Simulation summary

[PBEsol] GeSi2O6 (space group C222) (remark: doubtful): directionally averaged hole effective mass (harmonic mean) = 3.008 mₑ
[PBE] monoclinic Hf1 O8 Si1 Ti1 Zr1 (space group P2) (remark: doubtful): directionally averaged hole effective mass (harmonic mean) = 2.956 mₑ
[PBEsol] cubic ordered AlAs₀.₂₅P₀.₇₅ (space group P4̄3m): directionally averaged hole effective mass (harmonic mean) = 0.312 mₑ, polycrystalline shear modulus in the Voigt-Reuss-Hill approximation = 44.07 GPa, Young's modulus (Voigt–Reuss–Hill average) = 112.3 GPa, highest zone-center phonon frequency of the computed cell = 423.2 cm^-1, formation energy referenced to the F4̄3m phases of AlP and AlAs = 4.965 meV atom⁻¹, Poisson's ratio νH in the Hill approximation = 0.275
[PBE] tetragonal ordered Ba₀.₅Sr₀.₅Au₂O₄ (space group I4̄) (remark: doubtful): directionally averaged hole effective mass (harmonic mean) = 2.726 mₑ
[GLLB-SC] In2Al2P3As (space group Amm2): directionally averaged hole effective mass (harmonic mean) = 0.283 mₑ
[PBE+D3(BJ)] 3R-WS₂, two-dimensional crystal, 2-layer stack: directionally averaged hole effective mass (harmonic mean) = 0.889 mₑ
[LDA] rhombohedral Cl3 Sc1 (space group R3̄): directionally averaged hole effective mass (harmonic mean) = 1.051 mₑ
[PBE] tetragonal Ba1 Hf1 O6 Pb1 Sn1 (space group I4̄) (remark: doubtful): directionally averaged hole effective mass (harmonic mean) = 2.148 mₑ
[r2SCAN+rVV10] triclinic Mn1 S2 (space group P1̄) (remark: doubtful: the gap is so narrow that the bands may be inverted): directionally averaged hole effective mass (harmonic mean) = 1.067 mₑ
[WC] orthorhombic ordered Rb₀.₅Na₀.₅O (space group Pmmn) (remark: doubtful): directionally averaged hole effective mass (harmonic mean) = 3.930 mₑ
[PBE] rhombohedral Mg1 Mn3 Na2 O8 (space group R3̄m) (remark: doubtful): directionally averaged hole effective mass (harmonic mean) = 5.337 mₑ
[r2SCAN] tetragonal Ge1 La1 Nb1 O8 Si1 (space group I4̄m2) (remark: doubtful): directionally averaged hole effective mass (harmonic mean) = 1.133 mₑ
[PBE] monoclinic Bi1 F4 In1 (space group P2₁): directionally averaged hole effective mass (harmonic mean) = 1.957 mₑ
[PBE+D3(BJ)] Ag2P2Te3S3 (space group Cm) (remark: doubtful): directionally averaged hole effective mass (harmonic mean) = 1.190 mₑ
[PBE+D4] rhombohedral ordered InTe₀.₅Se₀.₅ (space group R3m), two-dimensional crystal, 2-layer stack: directionally averaged hole effective mass (harmonic mean) = 1.553 mₑ
[r2SCAN] rhombohedral GaLaO3 (space group R-3c) (remark: doubtful): directionally averaged hole effective mass (harmonic mean) = 1.301 mₑ
[PBEsol+D3] trigonal Al2 Ga3 In1 N6 (space group P31m): directionally averaged hole effective mass (harmonic mean) = 0.490 mₑ, formation energy referenced to the P3m1 phases of GaAlN₂ and GaInN₂ = -24.70 meV atom⁻¹
[PBEsol] monoclinic ordered Sn₀.₅Si₀.₅O₂ (space group Pc) (remark: doubtful): directionally averaged hole effective mass (harmonic mean) = 5.378 mₑ
[SCAN] monoclinic ordered In₀.₅Ga₀.₅ScO₃ (space group Cm): directionally averaged hole effective mass (harmonic mean) = 3.182 mₑ
[r2SCAN] monoclinic ordered In₀.₅Ga₀.₅BN₂ (space group Pm): directionally averaged hole effective mass (harmonic mean) = 0.708 mₑ
[PBE+D3(BJ)] Sb4SeTe5 (space group Cm): directionally averaged hole effective mass (harmonic mean) = 0.219 mₑ
[PBE] monoclinic Ag1 Cs2 Cu1 O2 (space group C2/m): directionally averaged hole effective mass (harmonic mean) = 0.886 mₑ, polycrystalline shear modulus in the Voigt-Reuss-Hill approximation = 4.81 GPa, Young's modulus (Voigt–Reuss–Hill average) = 13.27 GPa
[LDA] trigonal I8 Pb1 Sn3 (space group P3̄m1): directionally averaged hole effective mass (harmonic mean) = 0.561 mₑ
[PBEsol] Ni4SiGeO8 (space group F-43m) (remark: doubtful): directionally averaged hole effective mass (harmonic mean) = 9.288 mₑ, maximum spin magnetic moment on a single atom = 1.548 μ_B, formation energy referenced to the Fd3̄m phases of Ni₂GeO₄ and Ni₂SiO₄ = -76.88 meV atom⁻¹
[PBE] Sc3CuS3TeSe (space group P-6): directionally averaged hole effective mass (harmonic mean) = 0.792 mₑ, polycrystalline shear modulus in the Voigt-Reuss-Hill approximation = 4.06 GPa, Young's modulus (Voigt–Reuss–Hill average) = 11.79 GPa, highest zone-center phonon frequency of the computed cell = 370.9 cm^-1, formation energy referenced to the P6̄2m phases of Sc₃CuS₃Se₂ and Sc₃CuS₃Te₂ = -3.448 meV atom⁻¹, Poisson's ratio νH in the Hill approximation = 0.452
[PBE+D3(BJ)] trigonal Mo1 Se1 Te1 (space group P3̄m1): directionally averaged hole effective mass (harmonic mean) = 1.094 mₑ
[r2SCAN+rVV10] rhombohedral O1 Tl2 (space group R3̄m), two-dimensional crystal, 1 monolayer (remark: doubtful): directionally averaged hole effective mass (harmonic mean) = 0.281 mₑ
[PBE] monoclinic Hf1 O5 W1 (space group Cc) (remark: doubtful): directionally averaged hole effective mass (harmonic mean) = 2.873 mₑ
[optB88-vdW] GaAlSbAs (space group I212121): directionally averaged hole effective mass (harmonic mean) = 0.095 mₑ, formation energy referenced to the P4̄m2 phases of GaAlAs₂ and GaAlSb₂ = 15.31 meV atom⁻¹
[PBE+U] orthorhombic O3 Ti1 Zn1 (space group Pna2₁): directionally averaged hole effective mass (harmonic mean) = 2.401 mₑ
[PBEsol] monoclinic Al2 B1 Ga1 N2 P2 (space group Pm): directionally averaged hole effective mass (harmonic mean) = 0.384 mₑ, polycrystalline shear modulus in the Voigt-Reuss-Hill approximation = 73.16 GPa, Young's modulus (Voigt–Reuss–Hill average) = 187.2 GPa, highest zone-center phonon frequency of the computed cell = 833.8 cm^-1, formation energy referenced to the Pmc21 phases of GaAlNP and BAlNP = 34.63 meV atom⁻¹, Poisson's ratio νH in the Hill approximation = 0.280
[revPBE+D3(BJ)] Mg2SiGeO6 (space group R3) (remark: doubtful: the cell isn't fully relaxed): directionally averaged hole effective mass (harmonic mean) = 2.364 mₑ